First-principles data

compound; system; method; remark; result
gas-phase reaction IrCp(vtms)(CO) → IrCp(CO) + SiMe3(vinyl); vtms: vinyltrimethylsilane; ωB97M-V//PBE0-D3(BJ); "not checked against measurements; a ground state's spin is unsure"; "bond dissociation enthalpy at 298 K 253.2 kJ/mol; Gibbs energy of reaction at 298 K and 1 bar 189 kJ/mol; Gibbs energy of reaction at 500 K and 1 bar 143 kJ/mol; Gibbs energy of reaction at 700 K and 1 bar 99 kJ/mol"
gas-phase reaction ZrH2 → ZrH + H; -; ωB97M-V//PBE0-D3(BJ); "not checked against measurements; a ground state's spin is unsure; spin-orbit coupling is treated only roughly"; "bond dissociation enthalpy at 298 K 301.6 kJ/mol; Gibbs energy of reaction at 298 K and 1 bar 274 kJ/mol; Gibbs energy of reaction at 500 K and 1 bar 254 kJ/mol; Gibbs energy of reaction at 700 K and 1 bar 233 kJ/mol"
the gas-phase reaction Zr(iPr)(OMe)3 → Zr(OMe)3 + iPr; -; ωB97M-V//PBE0-D3(BJ); not checked against measurements; "bond dissociation enthalpy at 298 K 258.6 kJ/mol; Gibbs energy of reaction at 298 K and 1 bar 201 kJ/mol; Gibbs energy of reaction at 500 K and 1 bar 160 kJ/mol; Gibbs energy of reaction at 700 K and 1 bar 120 kJ/mol"
gas-phase reaction InMe2(dmp) → InMe(dmp) + Me; dmp: 3-dimethylaminopropyl; r2SCAN-D4//PBE0-D3(BJ); not checked against measurements; bond dissociation enthalpy at 298 K 247.5 kJ/mol
gas-phase reaction AlMe2Cl(NHMe2) → AlMe2Cl + HNMe2; -; PBE0-D3(BJ); this method missed its lab check; "bond dissociation enthalpy at 298 K 133.6 kJ/mol; reaction entropy at 298 K and 1 bar 174 J/(mol K)"
the gas-phase reaction SnCl(OH)3 → SnCl(OH)2 + OH; -; CCSD(T)//PBE0-D3(BJ); not checked against measurements; bond dissociation enthalpy at 298 K 370.1 kJ/mol
gas-phase reaction MoF2 → MoF + F; -; PBE0-D3(BJ); -; "bond dissociation enthalpy at 298 K 496.4 kJ/mol; reaction entropy at 298 K and 1 bar 114 J/(mol K)"
gas-phase reaction GeCl4(AsH3) → GeCl4 + AsH3; -; ωB97M-V//PBE0-D3(BJ); "not checked against measurements; a ligand is only loosely held"; "bond dissociation enthalpy at 298 K 3.9 kJ/mol; Gibbs energy of reaction at 298 K and 1 bar -22 kJ/mol; Gibbs energy of reaction at 500 K and 1 bar -44 kJ/mol; Gibbs energy of reaction at 700 K and 1 bar -67 kJ/mol"